Simulation summary

With HSE06, we obtain for As on Ga's site near the interface of Al2O3 on As-terminated GaAs(001) (2.5 Å into the GaAs from interface 2, the lower As-terminated (001) face of GaAs against Al2O3, at a site bonded to 4 As) (remark: one site in one model; this method missed its lab check) an isotropic hyperfine coupling constant A_iso of the 75As nucleus with the most spin density, charge state +1 of 339.3 MHz.